Computed values

Q: What does r²SCAN give for the (11-20) surface of RuCu2Al6 (space group P-3m1) (8.1 Å film)?
A: The mean NN distance is 2.446 Å, the slab thickness between the outermost nuclei is 6.284 Å and the shortest nearest-neighbor distance is 2.416 Å.

Q: What does HSE give for Ru4Ag2Cu5Ni (space group Cm, No. 8)?
A: The calculated energy gap is 0.00 eV.

Q: What does GGA-PBEsol give for a substitutional antimony impurity at the silicon site (Sb(Si)) in IrPtSi4 (space group Fddd, No. 70) (1/16 substitution)?
A: The ΔE_sub is 1.37 eV.

Task: estimate the r2SCAN+D3(BJ)-ATM+SOC result for the neutral fluorine vacancy (V(F)) in Cs2BiF6 (space group P-3m1, No. 164) (calculated in a cell of 27 atoms) (remark: doubtful: the average over energy may be far from the value at the Fermi level itself, and can even change the other way).
Answer: average DOS within approximately ±0.4 eV of the Fermi level 0.179 states/eV per atom

Task: estimate the HSE result for a substitutional manganese impurity at the ruthenium site (Mn(Ru)) in Ba3Ru2NiO9 (space group P-3m1, No. 164) (1/4 substitution) (remark: not the ground state).
Answer: ΔE_sub -0.16 eV

Q: What does r2SCAN+D3(BJ) give for neutral oxygen at an interstitial site (O(i)) in Hf3Zr2S6Se4 (space group P3m1, No. 156) (calculated in a cell of 45 atoms)?
A: The largest displacement of a host atom is 2.402 Å.

Task: estimate the PET-OMat-S+D3(BJ) (machine-learned potential) result for the neutral cadmium vacancy (V(Cd)) (next to 4 Te) in Cd4Zn3Se2Te5 (space group R3m, No. 160) (42-atom supercell, elemental reference states).
Answer: formation energy 1.60 eV

Task: estimate the r2SCAN+rVV10 result for CaSn2S5 (space group Pmmn, No. 59).
Answer: atomic volume 26.8 Å³/atom

Q: What does r2SCAN+rVV10 give for CrPdAs(010) surface (space group Pnma, No. 62) (5.7 Å thin film)?
A: The surface formation energy is 1.50 J/m2.

Task: estimate the r2SCAN+D3(BJ) result for the neutral sulfur vacancy (V(S)) in AlPS2Se2 (space group P222, No. 16) (24-atom supercell, elemental reference states).
Answer: formation energy 2.13 eV

Q: What does MS2 give for a substitutional silver impurity at the germanium site (Ag(Ge)) (next to 6 Pd and 3 Ti) in TiPdGe (space group P-62m, No. 189) (1/9 substitution) (remark: doubtful: the average over energy may be far from the value at the Fermi level itself, and can even change the other way)?
A: The average DOS within approximately ±0.4 eV of the Fermi level is 0.640 states/eV per atom.

Q: What does PET-MAD-S 1.6 (machine-learned potential) give for ScZr4Ru5 (space group P4/mmm)?
A: The elastic constant C44 is 40.82 GPa, the Poisson's ratio (Hill) is 0.293, the isotropic aggregate VP is 5.091 km s⁻¹, the transverse wave speed cT in a polycrystalline solid is 2.753 km s⁻¹ and the Debye temperature from elastic constants is 353.8 K.